the aqueous conversion of [Ce(C6H4NO2)(H2O)7]²⁺ (capped square antiprismatic, doublet, ligand bound by 1 carboxyl O and 1 ring N) to [Ce(C6H4NO2)(H2O)8]²⁺ (capped square antiprismatic, doublet, ligand bound by 1 carboxyl O) (balanced by liquid water; ligand, in any protonation state: picolinate) was studied in ωB97M-V/SMD//B3LYP-D4 with no outer waters (remark: not checked against measurements), where its ΔG⦵ at 25 °C equals 12.4 kJ mol⁻¹.

the aqueous conversion of [Y(C6H4O2)(OH)(H2O)5] (dodecahedral, singlet, ligand bound by 2 phenolic O) to [Y(C6H4O2)(OH)(H2O)4] (pentagonal bipyramidal, singlet, ligand bound by 2 phenolic O) (balanced by liquid water; ligand, in any protonation state: catecholate) was studied in PBE0-D3(BJ)/SMD//B3LYP-D4 with no outer waters (remark: not checked against measurements), where its ΔG⦵ at 25 °C equals -17.7 kJ mol⁻¹.

the aqueous conversion of [Sr(H3SiO4)(OH)(H2O)6] (distorted dodecahedral, singlet, ligand bound by 1 OH, protonated at O ×2 and coordinated O) to [Sr(H3SiO4)(OH)(H2O)5] (pentagonal bipyramidal, singlet, ligand bound by 1 O, protonated at O ×3) (balanced by liquid water; ligand, in any protonation state: silicate) was studied in r2SCAN-D4/SMD//B3LYP-D4 with no outer waters (remark: not checked against measurements), where its ΔG⦵ at 25 °C equals 0.7 kJ mol⁻¹.

the aqueous conversion of [Sn(NO3)2(H2O)2] (roughly pentagonal pyramidal, singlet, ligand bound by 4 O) to [Sn(NO3)2(H2O)] (seesaw, singlet, ligand bound by 3 O) (balanced by liquid water; ligand, in any protonation state: nitrate) was studied in LC-ωPBE-D3(BJ)/SMD//B3LYP-D4 with no outer waters (remark: not checked against measurements), where its ΔG⦵ at 25 °C equals -8.3 kJ mol⁻¹.

Within LC-ωPBE-D3(BJ)/SMD//B3LYP-D4 with no outer waters, the aqueous conversion of [Y(C2H4O7P2)(H2O)4]⁻ (capped trigonal prismatic, singlet, ligand bound by 3 phosphoryl O, protonated at alcohol O) to [Y(C2H5O7P2)(OH)(H2O)5]⁻ (square antiprismatic, singlet, ligand bound by 2 phosphoryl O, protonated at alcohol O and phosphoryl O) (balanced by liquid water; ligand, in any protonation state: 1-hydroxyethane-1,1-diphosphonate) (remark: not checked against measurements) is found to have a ΔG⦵ at 25 °C of 40.1 kJ mol⁻¹.

the aqueous conversion of [Bi(C2H4NO2)2(H2O)3]⁺ (roughly pentagonal bipyramidal, singlet, ligand bound by 2 amine N and 2 carboxyl O) to [Bi(C2H4NO2)2(H2O)2]⁺ (octahedral, singlet, ligand bound by 2 amine N and 2 carboxyl O) (balanced by liquid water; ligand, in any protonation state: glycinate) was studied in r2SCAN-D4/SMD//B3LYP-D4 with no outer waters (remark: not checked against measurements), where its ΔG⦵ at 25 °C equals -2.7 kJ mol⁻¹.

Within ωB97M-V/SMD//B3LYP-D4 with no outer waters, the aqueous conversion of [Sr(C6H4O2)(OH)(H2O)6]⁻ (distorted capped square antiprismatic, singlet, ligand bound by 2 phenolic O) to [Sr(C6H4O2)(OH)(H2O)4]⁻ (capped trigonal prismatic, singlet, ligand bound by 2 phenolic O) (balanced by liquid water; ligand, in any protonation state: catecholate) (remark: not checked against measurements) is found to have a ΔG⦵ at 25 °C of 7.9 kJ mol⁻¹.

the aqueous conversion of [TiCl2(OH)3(H2O)]²⁻ (distorted octahedral, doublet) to [TiCl2(OH)3]²⁻ (trigonal bipyramidal, doublet) (stoichiometry completed with H₂O(l)) was studied in r2SCAN-D4/SMD//B3LYP-D4 with no outer waters (remark: not checked against measurements), where its ΔG⦵ at 25 °C equals -10.4 kJ mol⁻¹.